Simulation summary

## intermetallic La<sub>3</sub>Ga<sub>3</sub>Al<sub>8</sub> in Immm, silicon dopant on a gallium site (10-fold site), 1 out of 9
MACE-MPA-0 (machine-learned potential) results
substitution energy: 0.29 eV

## TaW<sub>3</sub>S<sub>6</sub>Se<sub>2</sub> in Pmm2, chlorine dopant on a selenium site, 1 out of 4
PET-OMat-S (machine-learned potential) results
remark: doubtful: it includes the strain energy of another functional's geometry
substitution energy: -0.53 eV

## full-Heusler Co<sub>2</sub>MnGa, chromium dopant on a cobalt site, 1 out of 16
PBEsol results
remark: doubtful
substitution energy: 0.44 eV

## intermetallic Ba<sub>2</sub>Pd<sub>4</sub>InSn<sub>3</sub> in C222, zinc dopant on a palladium site (site 2 of 3), 1 out of 12
r2SCAN results
substitution energy: 0.69 eV

## In2Si2O7 in Fd-3m, Ga substituting for In, 1 in 8
HSE06 results
remark: doubtful: it includes the strain energy of another functional's geometry
substitution energy: -0.50 eV

## cesium strontium chloride (CsSrCl<sub>3</sub>) in P4/mbm, iodine dopant on a chlorine site (2-fold site), 1 out of 18
r2SCAN+rVV10 results
substitution energy: 1.03 eV

## intermetallic MoRu<sub>2</sub>Ni in P4/mmm, cobalt dopant on a ruthenium site, 1 out of 16
r2SCAN+rVV10 results
substitution energy: 0.11 eV

## CsNaTiO3 in Cmcm, S substituting for O (6-fold site), 1 in 18
PBEsol results
remark: doubtful: it relaxed to a cell whose proportions differ from the given one's by over 8%
substitution energy: 2.91 eV

## A15 Mo<sub>3</sub>Si, manganese dopant on a silicon site, 1 out of 8
MACE-MPA-0 (machine-learned potential) results
substitution energy: 1.13 eV

## ullmannite-type IrSbSe, ruthenium dopant on an iridium site, 1 out of 8
MACE-MPA-0+D3(BJ) (machine-learned potential) results
substitution energy: 0.45 eV

## GaB<sub>4</sub>P<sub>5</sub> in R3m, tin dopant on a gallium site, 1 out of 4
PBEsol results
substitution energy: 2.20 eV

## CsLiCl2 in P4/nmm, Te substituting for Cl (6-fold site), 1 in 16
r2SCAN+D4 results
substitution energy: 4.04 eV

## niobium nickel germanide (NbNiGe) in I4/mmm, gallium dopant on a germanium site, 1 out of 10
HSE06 results
substitution energy: 0.52 eV

## Pt3Au in Pm-3m, Co substituting for Au, 1 in 8
r2SCAN results
substitution energy: -0.74 eV

## beryllium mercury telluride (BeHg<sub>5</sub>Te<sub>6</sub>) in Cm, gallium dopant on a mercury site (site 1 of 3), 1 out of 15
SOGGA results
substitution energy: 0.25 eV

## tungsten boride (W<sub>3</sub>B<sub>2</sub>) in P4/mbm, carbon dopant on a boron site, 1 out of 12
PBEsol results
substitution energy: 2.19 eV

## Ag<sub>2</sub>SnSe<sub>2</sub>Te in Cm, bismuth dopant on a tellurium site, 1 out of 6
r2SCAN+D3(BJ)-ATM+SOC results
remark: doubtful: it includes the strain energy of another functional's geometry
substitution energy: 0.83 eV

## intermetallic Pd<sub>5</sub>Sn<sub>7</sub> in I4mm, arsenic dopant on a tin site (site 2 of 3), 1 out of 21
PET-OMAD-S (machine-learned potential) results
substitution energy: 0.40 eV

## barium manganese oxide (Ba<sub>2</sub>MnO<sub>3</sub>) in C2/c, strontium dopant on a barium site (site 2 of 2), 1 out of 8
PBEsol results
remark: not the ground state
substitution energy: -0.03 eV

## MoReS<sub>3</sub>Te in Pm, bismuth dopant on a molybdenum site (3-fold site), 1 out of 4
rVV10 results
substitution energy: 3.61 eV

## molybdenum gallium selenide (Mo<sub>3</sub>GaSe<sub>3</sub>) in P6<sub>3</sub>/m, aluminum dopant on a gallium site, 1 out of 4
LDA results
remark: doubtful: it includes the strain energy of another functional's geometry
substitution energy: 0.48 eV

## SrGaSiH in P3m1, tin dopant on a gallium site, 1 out of 9
WC results
remark: doubtful: it includes the strain energy of another functional's geometry
substitution energy: 1.21 eV

## scandium indium gallium nitride (ScInGaN<sub>3</sub>) in P-3m1, titanium dopant on a scandium site, 1 out of 8
PET-OMat-S (machine-learned potential) results
substitution energy: 0.87 eV

## Ni3In in P63/mmc, Y substituting for In, 1 in 6
HSE06 results
remark: doubtful: it includes the strain energy of another functional's geometry
substitution energy: -0.50 eV

## intermetallic Ti<sub>2</sub>Ag in I4/mmm, cadmium dopant on a titanium site, 1 out of 18
HSE06 results
substitution energy: 0.65 eV

## intermetallic AgInSn in F-43m, cadmium dopant on an indium site, 1 out of 8
TPSS results
remark: doubtful: it includes the strain energy of another functional's geometry
substitution energy: 0.07 eV

## LiZrPdAl in F-43m, Na substituting for Li, 1 in 8
PBEsol results
substitution energy: 1.60 eV

## Sr3Lu4O9 in R3, Er substituting for Lu (site 1 of 4), 1 in 8
PBEsol results
substitution energy: 0.48 eV

## titanium gallium oxide (Ti<sub>3</sub>GaO) in Cmcm, zirconium dopant on a titanium site (site 2 of 2), 1 out of 18
HSE06 results
substitution energy: 0.31 eV

## PtN2 in Pa-3, Cd substituting for Pt, 1 in 16
PBEsol results
substitution energy: 2.64 eV

## reidite (ZrSiO<sub>4</sub>) in I4<sub>1</sub>/a, carbon dopant on an oxygen site, 1 out of 16
r2SCAN+rVV10 results
substitution energy: 8.74 eV

## tantalum niobium tungsten carbide (TaNbW<sub>2</sub>C<sub>3</sub>) in R3m, boron dopant on a carbon site (site 3 of 3), 1 out of 12
PBEsol results
substitution energy: -0.29 eV